Calculated properties

Task: estimate the PBE+D3 result for rhombohedral GaAl2InO6 (R3) (remark: doubtful: it includes the strain energy of another functional's geometry).
Answer: mixing enthalpy with respect to R3 InAl3O6 and R3 InGa3O6 14.22 meV per atom